Calculated properties

A Zn atom (bonded to 4 O at 1.91 to 2.02 Å) in amorphous GaZnO_x (Ga/Zn = 1/2) (quenched structure 6, no defects) was studied in LAK on r²SCAN geometries (remark: such values missed their lab check; a learned potential made the glass), where its C_Q(⁶⁷Zn) equals 15.8 MHz.
oxygen interstitial near the heterointerface of an amorphous HfO<sub>2</sub> film on amorphous InGaZn<sub>4</sub>O<sub>7</sub> (depth of 0.5 Å in amorphous InGaZn<sub>4</sub>O<sub>7</sub> from interface 1, 2 O neighbor(s) in charge state +2, 2 Hf and 1 Zn neighbor(s) in charge state -2) was studied in HISS (remark: one site in one model; a metastable level in HSE06; its depth differs with its charge; the same calculation in HSE06 missed its lab check), where its (+2/+1) charge transition level above the VBM of amorphous InGaZn<sub>4</sub>O<sub>7</sub> equals 2.07 eV.
an extra Mo atom in amorphous ZrSiO4 (Fermi level at mid-gap) was studied in PBEsol on r²SCAN geometries (remark: not checked against measurements; a learned potential made the glass; a higher charge may be more stable), where its most stable charge state equals 4 e.
Within optB86b-vdW on r²SCAN geometries, a niobium interstitial defect (Nb<sub>i</sub>) in Ti<sub>2</sub>CN in #141 (alloy with an ordered atomic arrangement) (remark: not checked against measurements; it pushes an atom of Ti off its site) is found to have a dissolution energy of Nb, referenced to bulk Nb of 8.88 eV.
The band of the bend of OH bonded to Ga and In (the higher in wavenumber of 2 such; one mode per cell) at the reacting site after the step O-H* + O-Si(SiCl3)Cl2* → (O)2Si(SiCl3)Cl* + HCl (earlier: Si2Cl6 binds at O-H and loses Cl as HCl; SiCl3 = trichlorosilyl) on amorphous InGaZnO<sub>4</sub> with a surface OH density of 6.9 nm⁻² (1.2 nm² supercell) was studied in rev-vdW-DF2 (remark: not checked against measurements; one small patch, and a learned potential made the glass; the product may have lower forms), where its infrared band strength per cell for out-of-plane polarisation equals 0.6 km/mol.
Within RPBE//rev-vdW-DF2, CHC(C)CH(O)CC/Ir(100) (remark: the same calculation in rev-vdW-DF2 missed its lab check) is found to have a formation energy relative to CH<sub>4</sub>(g), H<sub>2</sub>O(g) and H<sub>2</sub>(g) of 10.62 eV.
An O atom (bonded to 3 In and 1 Ga; 3.68 Å from the defect) at interstitial H (charge +1; as a hydroxyl; nearest metals In at 2.5 Å, In at 2.7 Å, In at 2.9 Å, In at 3.2 Å and In at 3.3 Å) in amorphous InGaO_x (In/Ga = 3/1) was studied in r2SCAN meta-GGA (remark: such values missed their lab check; a learned potential made the glass), where its ¹⁷O NMR quadrupolar coupling parameter C_Q equals -1.85 MHz and its asymmetry η<sub>Q</sub> of the quadrupole coupling tensor equals 0.20.
Within PBEsol on r²SCAN+rVV10 geometries, a slab model of the orthorhombic Pca21 Hf<sub>0.5</sub>Zr<sub>0.5</sub>O<sub>2</sub> (100) surface (free-standing, 6 cation layers) (polar axis ∥ c, Hf–Zr alternating planes, 1×2 cell, bare, 1 Ba on Hf and 1 V_O per 51 Å² cell, dopants at the outermost cation layer of the lower-vacuum-level face (as found before doping)) (remark: not checked against measurements) is found to have a doping energy per Ba atom, rock-salt BaO source and m-HfO<sub>2</sub> sink of -1.286 eV per Ba and a Δ(ΔE<sub>vac</sub>) on doping (higher minus lower vacuum-level face of the undoped film) of 1.77 eV.
the V_O + 2H defect close to the orthorhombic Hf<sub>0.5</sub>Zr<sub>0.5</sub>O<sub>2</sub>(100)/amorphous SiO<sub>2</sub> interface (within orthorhombic-phase Hf<sub>0.5</sub>Zr<sub>0.5</sub>O<sub>2</sub> at a distance of 5.9 Å from interface 1) was studied in HISS (remark: one site in one model; not checked against measurements), where its −ΔE for the capture of 2 free H atoms, with q = +2 before and after capture equals 4.96 eV, its −ΔE for the capture of 2 free H atoms, with q = +1 before and after capture equals 3.77 eV, its −ΔE for the capture of 2 free H atoms, with q = 0 before and after capture equals 5.86 eV, its −ΔE for the capture of 2 free H atoms, with q = -1 before and after capture equals 6.02 eV, its binding energy (positive if bound) relative to 2 free H atoms (Fermi level at mid-gap of orthorhombic Hf0.5Zr0.5O2) equals 4.96 eV and its binding energy (positive if bound) relative to 2 free H atoms (Fermi level at the CBM of orthorhombic Hf0.5Zr0.5O2) equals 6.23 eV.
Within r²SCAN+rVV10//rev-vdW-DF2, the reaction Al(CH<sub>3</sub>)Cl<sub>2</sub>* → Al(CH<sub>3</sub>)Cl* + Cl* on Al-terminated D023-ZrAl<sub>3</sub>(110) (remark: this method puts whole depositions too far uphill) is found to have a reaction energy for separately adsorbed reactants and products of 0.01 eV.
SiH<sub>3</sub>N(CH<sub>3</sub>)<sub>2</sub>/acac-covered CoSi<sub>2</sub>(111) (Si-terminated, 3.4 acac/nm²) (1.49 nm² cell, acac: acetylacetonate) was studied in RPBE//rev-vdW-DF2 (remark: the same calculation in rev-vdW-DF2 missed its lab check on clean surfaces; the surface itself rearranges; the layer rearranges into a lower form than its reference; an adsorbed state may be short-lived; it may split as it lands; the layer has a lower arrangement that the search missed), where its ΔE<sub>ads</sub> (negative for stable adsorption) equals 0.16 eV.
gaseous CClBrI (name: bromochloroiodomethyl radical) was studied in binary-encounter-Bethe (BEB) theory on Hartree-Fock orbitals with an ωB97M-V threshold (remark: this method missed its lab check), where its peak total electron-impact ionisation cross-section equals 13.6 Å².
Yttrium incorporated on the silicon sublattice (YSi) in zinc-blende Si<sub>0.5</sub>Ge<sub>0.5</sub> in #216 (an ordered alloy, charge 0, spin 1/2, about Cs symmetry, nucleus: Si with 4 Ge at 2.39 to 2.42 Å and 1 Y at 3.33 Å, 2.39 Å from the atom with the most spin) was studied in PBEsol on HSE06 geometries (remark: sensitive to the k-mesh; the isotropic part lacks core polarization), where its ²⁹Si Fermi contact term equals -16.5 MHz and its anisotropic ²⁹Si hyperfine constant b (A∥ = a + 2b) equals -1.43 MHz.
Intact adsorbed InMe3 on fluorinated monoclinic HfO<sub>2</sub>(-111) surface (18.3 F/nm²) (at a coverage of 0.76/nm²) was studied in r²SCAN on r²SCAN+rVV10 geometries (remark: the surface is metastable, as it has a lower form; partly dissociated, with a bond stretched by over 18%; at best metastable, as a reacted form is lower; a bond of the surface opens), where its vacuum-level shift upon adsorption (vs. the adsorbate-free surface) equals -1.35 eV.
a CuInP<sub>2</sub>S<sub>6</sub>-type monolayer of CuInP<sub>2</sub>Se<sub>6</sub> (at +2% biaxial strain, in a form with the mobile ion in the middle plane, moved towards the other metal, on the polar form's lattice) was studied in r²SCAN+rVV10 (remark: not checked against measurements), where its energy measured from the polar state equals 114.57 meV per 10-atom cell.
A hydrogen interstitial defect complexed with boron incorporated on the carbon sublattice (H<sub>i</sub>–B<sub>C</sub>) in 3C-SiC in #216 (3C polytype, charge +1, spin 1/2, about C2v symmetry, nucleus: C with 4 Si at 1.88 to 1.89 Å, 6.16 Å from the atom with the most spin, mean of 2 alike) was studied in HSE06 hybrid DFT (remark: probably depends on the cell's size), where its isotropic ¹³C hyperfine coupling constant equals 2.67 MHz, its dipolar ¹³C hyperfine coupling constant T (A∥ = a<sub>iso</sub> + 2T) equals 2.52 MHz, its Voronoi spin population of the atom equals 0.022 electrons, its s-orbital spin population in the atom's PAW sphere equals 0.001 electrons and its integrated p spin density inside the atomic PAW sphere equals 0.014 electrons.